Simulation summary

Formula	Space group	Method	Formation energy [eV per atom]
InSi2Sb	P-3m1	r²SCAN+rVV10	0.15
Cr2Mn3H5	P-3m1	r2SCAN	0.01
FeRu2	Cmcm	r2SCAN	0.05
WSc2N4	Cm	r2SCAN	-1.30
FeSr3N3	P63/m	r2SCAN	-0.81
In2GdO4	P31m	r2SCAN	-2.37
CuHfVO5	P21/c	r2SCAN	-2.56
ScHf2O6	P-62m	r2SCAN	-3.35
BiCrBPTe6	R3	r²SCAN+rVV10	-0.18
BaCaSi	P-62m	r2SCAN	-0.48
Al3SbO6	P-3	r²SCAN+rVV10	-2.87
Mn2Nb20O17	I4/mmm	r2SCAN	-1.89
Pb5O4	P4/nmm	r²SCAN+rVV10	-1.11
Cr3VSi8	P4/mmm	r2SCAN	-0.29
HfCa4As4	P-421c	r2SCAN	-1.25
CuSi3	R-3m	r2SCAN	0.04